Task: estimate the r2SCAN+rVV10//rev-vdW-DF2 result for the reaction Mo(PF3)3* → Mo(PF3)2* + PF3* on Mo/Si-terminated tetragonal MoSi2(110) (remark: this method puts whole depositions too far uphill; a ligand is bound by another atom than usual).
Answer: ΔE<sub>r</sub> (each adsorbed species calculated separately) 0.24 eV

Q: What does r2SCAN meta-GGA give for an O atom (bonded to 1 Ga and 3 Zn; 2.31 Å from the defect) at interstitial H (charge -1; as H on metal; nearest metals Ga at 1.5 Å, Zn at 2.1 Å, Ga at 2.7 Å, Zn at 2.9 Å and Ga at 3.1 Å) in amorphous Ga-Zn oxide (Ga:Zn = 1:1) (remark: such values missed their lab check; a learned potential made the glass; usually not the lowest form at this charge)?
A: The ¹⁷O quadrupolar coupling constant C_Q is -2.37 MHz and the quadrupole asymmetry parameter η is 0.83.

Task: estimate the r2SCAN-D4//ωB97X-D3(BJ) result for the gas-phase ion-pair formation e⁻ + ZnMe(NMe2) → ZnMe⁻ + NMe2⁺ (rearranged) + e⁻ (remark: not checked against measurements).
Answer: thermochemical onset at 0 K 8.01 eV

Q: What does LDA on r2SCAN+rVV10 geometries give for a wurtzite-type Zn<sub>0.67</sub>Mg<sub>0.33</sub>O(0001) capacitor with Al-terminated RhAl(001) electrodes at zero bias (8 cation planes, zigzag-chain ordered alloy of the minority cation, CsCl-type RhAl clamped to the film's in-plane lattice parameter, single-domain film) (remark: not checked against measurements; the electrode is strained by up to 5.8%; an interface reacted; a band edge is near the Fermi level in r2SCAN+rVV10, so carriers may spill into the film)?
A: The out-of-plane internal field E<sub>int</sub> in the film (positive if parallel to the polarization) is 2.9 MV/cm.

Task: estimate the r2SCAN+rVV10 result for the reaction GeH3SiH3(g) + H* → SiH3* + GeH4(g) (exchange with a surface group; the molecule's Si atom gives one of its own H atoms to the leaving group, and takes the surface's) at a surface Si atom on H/Si(111) (computational cell spanning 1.15 nm^2) (remark: not checked against measurements).
Answer: pre-reaction adsorption energy (negative = energetically favorable) -0.20 eV, reaction energy with reactants and products at infinite separation -0.16 eV, reaction energy from isolated reactants to adsorbed products (before desorption) -0.31 eV and ΔE<sub>des</sub> (gaseous product) 0.15 eV

Task: estimate the r2SCAN meta-GGA result for an In atom (bonded to 5 O; 3.58 Å from the defect) at an O vacancy (charge +2; the missing O was bonded to 2 In and 1 Zn; nearest metals Zn at 2.2 Å, In at 2.3 Å, In at 2.9 Å, Ga at 3.0 Å and In at 3.6 Å) in amorphous mixed oxide of indium, gallium and zinc in the atomic proportions 10:1:1 (remark: not checked against measurements; a learned potential made the glass; without the cell's charged background, about 0.2 eV higher per unit of positive charge; with the core hole its sign may differ).
Answer: In 1s XPS binding energy shift (initial-state approximation) referenced to the mean of all In sites in the defect-free film -0.20 eV and In 1s binding energy shift without final-state effects, relative to the same atom in the absence of the defect -0.13 eV

Task: estimate the r2SCAN+rVV10//rev-vdW-DF2 result for AlHI<sub>2</sub>(ads) → AlHI(ads) + I(ads) on Al-terminated Ni<sub>2</sub>Al<sub>3</sub>(10-11) (remark: this method puts whole depositions too far uphill).
Answer: ΔE<sub>r</sub> (each adsorbed species calculated separately) -0.23 eV

Task: estimate the r2SCAN+rVV10 + spin-orbit coupling result for gold ad-atom on a free-standing TiS<sub>3</sub> sheet one layer thick (remark: depends on the cell's size; a carrier spreads over the cell; the same atoms are lower as another defect; such values missed their lab check).
Answer: E(0/+) - E<sub>VBM</sub> 0.20 eV, E<sub>CBM</sub> - E(0/+) 0.31 eV and CTL (+1/0) w.r.t. vacuum -5.38 eV

Task: estimate the r2SCAN meta-GGA result for interstitial H in amorphous In2O3 (in cells of 150 atoms) (150-atom sample no. 4) (remark: a learned potential made the glass; not checked against measurements; the RPA puts such levels lower in energy; the trap may ionise in a larger cell).
Answer: energy separation E<sub>C</sub> − E<sub>T</sub> for the +1/-1 transition between the lowest-energy sites of the two charge states -1.17 eV

Task: estimate the harmonic transition-state theory on rev-vdW-DF2 result for the SiH<sub>3</sub>Cl* → SiH<sub>3</sub>* + Cl* elementary reaction on Si-terminated CoSi<sub>2</sub> ((111) facet) with 3.4 ethylcyclopentadienyl groups per nm² preadsorbed (periodic surface cell of 1.49 square nanometres) (remark: this method missed its lab check on clean surfaces' barriers; the layer rearranges into a lower form than its reference; the surface itself rearranges; the layer has a lower arrangement that the search missed; no saddle, and the path may rise further).
Answer: log10 of the reverse rate constant in s⁻¹ at 300 °C, per site at unit coverages -6.6

Task: estimate the harmonic transition-state theory on RPBE//rev-vdW-DF2 result for the reaction Rh(hfac)(CO)2* → Rh(CO)2* + hfac* on Rh(111) precovered with 2.5 I per nm² (1.57 nm² cell, hfac: hexafluoroacetylacetonate) (remark: the barrier may be too high, as the path starts above the reactants' lowest state; the reactant is unbound in this method, so this means little).
Answer: log₁₀ of the forward rate constant k<sub>f</sub> (s⁻¹) at 200 °C 5.6, log₁₀ of the forward rate constant k<sub>f</sub> (s⁻¹) at 300 °C 7.1 and log₁₀ of the forward rate constant k<sub>f</sub> (s⁻¹) at 400 °C 8.1

Task: estimate the PBEsol on r2SCAN+rVV10 geometries result for a thin-film GaN(0001) capacitor (wurtzite phase, NiO<sub>2</sub>-terminated LaNiO<sub>3</sub>(001) electrodes, short-circuited) (8 cation planes, cubic perovskite LaNiO<sub>3</sub> electrodes strained to the film, single domain) (remark: not checked against measurements; an electrode reconstructed; an interface reacted; sensitive to spin).
Answer: out-of-plane internal field E<sub>int</sub> in the film (positive if parallel to the polarization) -0.3 MV/cm

Q: What does TASK give for V_O + N near the interface of a-Al<sub>2</sub>O<sub>3</sub> on a-InGaZn<sub>4</sub>O<sub>7</sub> (in the amorphous Al<sub>2</sub>O<sub>3</sub>, 0.2 Å away from interface 1) (remark: one site in one model; shallow levels aren't counted; the defect moves or rebonds away from this site; includes a wider rearrangement of the stack; a charge that is stable in HSE06 wasn't tried in r2SCAN)?
A: The most stable defect charge state with the Fermi energy at the amorphous InGaZn<sub>4</sub>O<sub>7</sub> valence-band edge is 4 e.

Task: estimate the ωB97M-V//r2SCAN+rVV10 result for the reaction GeH4(g) → GeH3* + H* (dissociative adsorption; GeH3 goes to the N atom and H to the Al atom) at two bonded surface atoms (bare Al and bare N) on clean AlN (10-10) (1.23 nm² simulation cell) (remark: not checked against measurements).
Answer: ΔE<sub>ads</sub> before reaction (negative if bound) -0.57 eV, energy of the product relative to the separated reactants -2.07 eV and E(product, best site found) − E(separated reactants) -2.29 eV

Task: estimate the r2SCAN+rVV10 result for a neutral As atom on N's site in clean InN (10-10) (1.61 nm² simulation cell).
Answer: average As-host bond distance d<sub>avg</sub> (surface atomic layer) 2.60 Å, mean As–host bond distance with As in the 2nd atomic layer 2.55 Å, ⟨d(As–host)⟩ for As in atomic layer 3 2.54 Å, mean As-host bond length in the third subsurface layer 2.50 Å and mean As-host bond distance (As in the 6th atomic layer) 2.50 Å

Q: What does transition-state theory with Eckart tunneling on PBE0-D3(BJ)//ωB97X-D3(BJ) give for the bimolecular gas-phase exchange NbH<sub>2</sub>F<sub>3</sub> + AlH<sub>3</sub> → NbH<sub>3</sub>F<sub>2</sub> + AlH<sub>2</sub>F (remark: not checked against measurements; in ωB97M-V at 300 °C it's limited by collisions, so only an upper bound; overstated, as the saddle lies below the reactants)?
A: The log₁₀ of the rate coefficient in cm³ molecule⁻¹ s⁻¹ at 100 °C in the high-pressure limit is -9.4, the log₁₀ of the rate coefficient in cm³ molecule⁻¹ s⁻¹ at 200 °C in the high-pressure limit is -9.3, the log₁₀ of the rate coefficient in cm³ molecule⁻¹ s⁻¹ at 300 °C in the high-pressure limit is -9.3 and the log₁₀ of the rate coefficient in cm³ molecule⁻¹ s⁻¹ at 400 °C in the high-pressure limit is -9.2.

Q: What does r2SCAN meta-GGA give for an Ga atom occupying an Ru site in amorphous Ru<sub>50</sub>Ti<sub>50</sub> (average over sites) (remark: a learned potential made the glass)?
A: The Bader charge of Ga is -0.54 e, the V<sub>B</sub>(Ga) is 16.5 Å3, the Ga magnetic moment is 0 μ_B and the nearest-neighbour distance from Ga is 2.53 Å.

Task: estimate the r2SCAN on r2SCAN+rVV10 geometries result for an unsupported 8-cation-layer (101) slab cleaved from ferroelectric o-HfO<sub>2</sub> (Pca21) (polar c axis, OH⁻ groups added to the positive face and H⁺ ions to the negative face, 1 of each per 36 Å² surface cell) (remark: not checked against measurements; the bare film is only metastable).
Answer: E<sub>ads</sub> per charge pair put on the faces of the bare film by taking up H<sub>2</sub>O (negative if favourable) -3.466 eV

Task: estimate the HSE06-D3(BJ)//r2SCAN+rVV10 result for the etch step (*O)SiF3 + HF(g) + HF(g) → *OH + HF(g) + SiF4(g) (HF breaking the last Si-O back bond, with a second HF as the proton's relay; once the site has reacted with 2 HF) on amorphous SiO<sub>2</sub> surface with 4.1 fluorine atoms per square nanometer (initial d(Si-F) = 1.56, 1.57, 1.57 Å and d(Si-O) = 1.60 Å at the reacting Si, 1.60 Å bond broken, cell area 1.45 nm²) (remark: r2SCAN+rVV10 missed its lab check on barriers; one patch of a glass that a learned potential made; one site of one small amorphous model; the surface is metastable, as it has a lower form).
Answer: activation barrier relative to the adsorbed reactants 1.37 eV, E(TS) − E(separated reactants) 0.43 eV and backward barrier from the surface-bound products 0.89 eV

Q: What does r2SCAN meta-GGA give for substitutional S solute on the Hf site at the (0001) deformation fault (I2) in hexagonal hafnium metal in P6<sub>3</sub>/mmc (remark: this method missed its lab check; the defect leaves one of the sites that were tried; a lower structure may be missing)?
A: The change in fault energy per 1% of sites, estimated for a dilute random solid solution is -57.5 mJ/m².

Q: What does r2SCAN ΔSCF on r2SCAN+rVV10 geometries give for a C atom (in C6H18N3Zr; bonded to 3 H and N; one of 6 alike) of the adsorbed product of the step O-H* + Zr(NMe2)4 → O-Zr(NMe2)3* + HNMe2 on chlorinated α-Al2O3(0001), with 5.1 terminal Cl and 5.1 bridging OH per nm² (coverage 0.73 per nm²) (remark: not checked against measurements; the product may have lower forms)?
A: The ΔBE C 1s vs. isolated Zr(NMe2)4 molecule (C bonded to 3 H and N, 8-atom average) is 1.53 eV, the initial-state part of the C 1s shift (relative to C bonded to 3 H and N in gaseous Zr(NMe2)4, a mean over 8 such atoms) is 2.35 eV and the final-state (screening) part of the C 1s shift relative to C bonded to 3 H and N in gaseous Zr(NMe2)4, a mean over 8 such atoms is -0.82 eV.

Q: What does RPBE on r2SCAN geometries give for an In-for-Si substitution (In<sub>Si</sub>) in cubic ruthenium monosilicide in Pm-3m (remark: not checked against measurements)?
A: The defect formation energy of dissolved In, chemical potentials fixed by bulk In and bulk Si is 2.15 eV.

Q: What does RPBE//rev-vdW-DF2 give for the surface reaction cyclo[CH(SiCl<sub>2</sub>)CHCHCHCH]* → cyclo[CH(SiCl)CHCHCHCH]* + Cl* over the Si-terminated (110) plane of Mo<sub>5</sub>Si<sub>3</sub> (remark: the barrier may be too low, as DFT didn't follow the whole path)?
A: The E<sub>a</sub> from the adsorbed reactant is 0.35 eV.

Q: What does PBEsol on r2SCAN+rVV10 geometries give for an unsupported 6-cation-layer Hf<sub>0.5</sub>Zr<sub>0.5</sub>O<sub>2</sub> (001) slab cleaved from the antipolar Pbca phase (indexed on a 10.0 × 5.2 × 5.1 Å cell, Hf and Zr in alternate planes, bare, doped with 1 Ge for Hf per 53 Å² cell, dopants in the outermost cation layer) (remark: the same calculation in r2SCAN+rVV10 missed its lab check)?
A: The Ge segregation energy relative to the film center, negative when favorable is -1.227 eV per Ge.